Computed values

| Formula | Symmetry | System | Functional | Remark | Result |
|---|---|---|---|---|---|
| CdPb2SnS4 | C2/m, no. 12 | - | LDA | - | volume per atom 23 Å3/atom |
| HfSn3S7Se | R3m, no. 160 | - | MACE-MPA-0 (machine-learned potential) | - | ΔE_f -0.7 eV atom⁻¹ |
| BaCaZnS3 | Cmcm, no. 63 | - | PET-MAD-S 1.6 (machine-learned potential) | - | volume per atom 25 Å3/atom |
| UPd2Si2 | I4/mmm, no. 139 | +1.2% isotropic strain within the (001) plane | LDA (VWN) | - | total magnetic moment per atom 0.0 Bohr magnetons per atom |
| Sc4PAsBi2 | P2/m, no. 10 | -2% isotropic strain within the (010) plane | OFR2 | - | density of states within about 0.2 eV of the Fermi energy 0.228 states/eV per atom; E_strain 8.888 meV/atom; mean in-plane stress (negative in compression) -3.277 GPa |
| Mo3Ru4Co | Cmm2 | - | OFR2 | - | density of states within about 0.2 eV of the Fermi energy 0.924 states/eV per atom |
| RhNi2Cu2Al5 | P4mm | +1% biaxial strain in the (001) plane, other dimensions held | HSE12s | - | calculated band gap E_g 0.0 eV |
| cubic tungsten trioxide | - | - | LDA | doubtful | orientationally averaged effective hole mass (harmonic average) 1.670 m₀ |
| CdHgZn2S4 | Aem2, no. 39 | - | r²SCAN | - | orientationally averaged effective hole mass (harmonic average) 0.328 m₀; E − E(I-4 ordering) 4.409 meV/atom |
| 1T-palladium diselenide | - | uniaxial strain ε = +1.2% along [0001] | HSE12s | - | density of states within about 0.2 eV of the Fermi energy 0.295 states/eV per atom; average Fermi velocity 4.804 10⁵ m/s |
| CuNi | Pmma, no. 51 | - | PBEsol | - | ΔE_f 0.1 eV atom⁻¹ |
| Ba4Ge3O10 | I4/mmm, no. 139 | - | MGGAC | - | calculated band gap E_g 1.4 eV |